r2SCAN run on Ta5Nb4Rh (P4/mmm) finished: DOS(E_F) (with SOC) = 1.12 per eV per atom, cohesive energy per atom with spin-orbit coupling (SOC) = 6.94 eV/atom
r2SCAN+rVV10 run on MnAu2(CN)8·8H2O (P-1, #2) finished: formation energy from the elements = -0.39 eV/atom
r2SCAN+rVV10 run on CsRbCa2As2 (P4mm) finished: nearest-neighbour Ca–As distance = 2.95 Å, nearest-neighbour Cs–As distance = 3.58 Å, nearest-neighbour Rb–As distance = 3.59 Å
HSE06 run on Ba3LaInO6 (R-3c) finished: computed smallest valence-to-conduction band separation at the same k-point = 4.56 eV, computed E_g (with SOC) = 4.56 eV
r2SCAN+rVV10 run on C18H14N2O2S2 (P2_1/c, #14) finished: V_zz at the O nucleus = 16.9 ×10²¹ V/m², EFG asymmetry parameter η at the O site = 0.66, unsigned quadrupole coupling constant (QCC) of O = 10.5 MHz, position of the highest-frequency peak in the oxygen NQR spectrum = 2.93 MHz, V_zz at the N nucleus = -7.56 ×10²¹ V/m², EFG asymmetry parameter η at the N site = 0.22
HSE06 run on CaRhPdIn (F-43m, #216) finished: computed band-gap energy = 0.00 eV
r2SCAN+rVV10 run on Ag2InSnS4 (Pmn2_1, #31) finished: orbital-resolved DOS at E_F for Ag 4d (eV⁻¹ per Ag atom) = 0.023, orbital-resolved DOS at E_F for In 5s (eV⁻¹ per In atom) = 0.060, orbital-resolved DOS at E_F for In 5p (eV⁻¹ per In atom) = 0.11, orbital-resolved DOS at E_F for Sn 5s (eV⁻¹ per Sn atom) = 0.36, orbital-resolved DOS at E_F for Sn 5p (eV⁻¹ per Sn atom) = 0.13, orbital-resolved DOS at E_F for S 3p (eV⁻¹ per S atom) = 0.17
r2SCAN run on Ta2WCr (Fm-3m, #225) finished: CIE 1976 lightness = 78, redness (a*) = 0.00, color parameter b* = 0.00, CIELAB chroma C* = 1